Simulation summary

Measurements on FeB (FeB type, Pnma) at ambient pressure find a saturation moment per atom of 0.56 μB (bulk magnetic measurements). Within GGA-PBEsol, FeB (iron monoboride) (I4_1/amd) (at p = 10 GPa) is found to have a magnetic moment of 0.64 μB/atom.
Experimentally, NbO2 (tetragonal, I41/a) has a transverse speed of sound of 4.069 km/s (298 K, Hill average from single-crystal constants, ultrasonic pulse) and a Debye temperature of 597.1 K (298 K, from elastic constants, Hill average from single-crystal constants, ultrasonic pulse). NbO2 (C2/m) was studied in GGA-PBEsol, where its transverse speed of sound in a polycrystal equals 2.993 km/s and its elastic Debye temperature equals 424.3 K.
TiPdNi4 (F-43m) (-1.2% uniaxial strain along [001]) was studied in WC, where its density of states within about 0.2 eV of the Fermi level equals 1.071 states/eV per atom.
Within optB88-vdW, SrAg2S2 (I4/mmm) is found to have a hole mass (harmonic mean over directions) of 0.558 m_e, a shear modulus (Hill average) of 17.92 GPa, a Young's modulus (Hill average) of 49.10 GPa, an elastic constant C11 of 106.8 GPa and an elastic constant C12 of 45.49 GPa.
Sc6SnGeTe4 (C2/m) was studied in r2SCAN+rVV10, where its density of states within about 0.4 eV of the Fermi level equals 0.459 states/eV per atom.
Within r²SCAN, ScTiPd6 (P4/mmm) (-1% biaxial strain in the (001) plane) is found to have an energy relative to the unstrained cell of 1.829 meV/atom and a mean in-plane stress, positive in tension of -2.119 GPa.
HfZr2S2Te4 (Cm) (+2.4% biaxial strain in the (001) plane, other dimensions held) was studied in rev-vdW-DF2, where its density of states within about 0.2 eV of the Fermi level equals 0.208 states/eV per atom, its energy relative to the unstrained cell equals 8.966 meV/atom and its mean in-plane stress, positive in tension equals 2.163 GPa.
Within SevenNet-0+D3(BJ) (machine-learned potential), Ga4GeSb2Te (Fmm2) (Fmm2 order) is found to have a transverse speed of sound in a polycrystal of 1.580 km/s and an elastic Debye temperature of 174.5 K.
Within HSE, Cs2Li2RhO4 (Immm) (+3% biaxial strain in the (001) plane) is found to have a magnetic moment of 0.11 μB/atom.
Within r²SCAN, RuNiF6 (R-3) (in the unit cell of FeNiF6) is found to have a mean distance to the nearest neighbour of 1.932 Å and a mean distance from the Ru site to its 6 nearest neighbours of 1.927 Å.
Within r²SCAN, AlGa3AsSb3 (P3m1) (+2% equibiaxial strain in (0001)) is found to have a density of states within about 0.2 eV of the Fermi level of 0.035 states/eV per atom, an energy relative to the unstrained cell of 8.637 meV/atom and a mean in-plane stress, positive in tension of 2.471 GPa.
Within r²SCAN, Zr3Ni4Si3Ge (Imm2) is found to have a calculated band gap of 0.00 eV.
Ag6Pd (R-3) was studied in r²SCAN, where its elastic constant C33 equals 177.9 GPa, its elastic constant C44 equals 27.70 GPa, its Poisson's ratio (Hill average) equals 0.370, its longitudinal speed of sound in a polycrystal equals 3.836 km/s, its transverse speed of sound in a polycrystal equals 1.740 km/s and its elastic Debye temperature equals 227.8 K.
Sc3CoSn3Ge2 (P-62m) was studied in r²SCAN, where its formation energy equals -0.42 eV/atom.
Within WC, rock-salt gallium telluride (Fm-3m) (at p = 6 GPa) is found to have a density of states within about 0.2 eV of the Fermi level of 0.358 states/eV per atom and a mean Fermi velocity of 12.54 10⁵ m/s.
Au2Ag3NiIn2 (Amm2) was studied in r2SCAN+rVV10 (remark: doubtful: it includes the strain energy of another functional's geometry), where its formation energy equals -0.05 eV/atom.